Computed values

MgHgO2 (Pmmn) / TASK / calculated smallest direct gap: 0.428 eV